First-principles data

Q: What does r²SCAN+rVV10 give for Co_5/F-TiN(111) (full F layer on the next N sites) (remark: an idealized termination; this method missed its lab check; reactions weren't searched for, so a lower one may exist)?
A: The energy of a surface-bond-breaking form relative to the ground-state intact form is -2.10 eV.

Task: estimate the r²SCAN+rVV10 result for W6 adsorbed on CH3-terminated α-cristobalite SiO2(101) (4.9 Si-CH3/nm²) (remark: this method missed its lab check; reactions weren't searched for, so a lower one may exist).
Answer: energy of a surface-bond-breaking form relative to the ground-state intact form -1.16 eV

Q: What does r²SCAN+rVV10 give for Mo_4 on bare Si(100)-p(2×2) with tilted (buckled) dimers (remark: this method missed its lab check; reactions weren't searched for, so a lower one may exist)?
A: The energy of a surface-bond-breaking form relative to the ground-state intact form is -0.07 eV.

Task: estimate the DFT-PBEsol result for a 5-atom tantalum cluster on the bare (001) face of β-Mo2N (remark: the same calculation in r2SCAN+rVV10 missed its lab check; reactions weren't searched for, so a lower one may exist).
Answer: energy of a surface-bond-breaking form relative to the ground-state intact form -0.24 eV